Computed values

Formula & Space group & Method & Energy separation ΔE to the next valence band [eV] \\
\hline
monoclinic As$_2$Hf$_2$O$_{12}$S & Cc, No. 9 & r²SCAN & 0.03 \\
rhombohedral HfS$_8$Tl$_3$Y$_3$ & R$\bar{3}$m, No. 166 & r2SCAN+rVV10 & 0.66 \\
C12H8ClFN4O7 & P-1 & r2SCAN+rVV10 & 0.01 \\
rhombohedral LiO$_6$SbSc$_2$ & R3, No. 146 & r²SCAN & 0.00 \\
orthorhombic CaN$_6$Ti$_4$ & Cmcm, No. 63 & r²SCAN & 0.01 \\
rhombohedral F$_{12}$Ga$_3$RbTl$_2$ & R$\bar{3}$m, No. 166 & r²SCAN & 0.02 \\
KNa2NbBr8 & P-1 & r2SCAN+rVV10 & 0.04 \\
monoclinic C$_{11}$H$_{12}$O$_3$ & C2, No. 5 & r2SCAN+rVV10 & 0.31 \\
monoclinic C$_6$H$_{15}$NO$_8$ & P2$_1$, No. 4 & r2SCAN+rVV10 & 0.00 \\
AgMgIrF6 & P-31c & r²SCAN & 0.00 \\
monoclinic Cl$_4$GaY & C2/c, No. 15 & r2SCAN+rVV10 & 0.50 \\
trigonal CdO$_6$SiTe & P$\bar{3}$1c, No. 163 & r²SCAN & 0.00 \\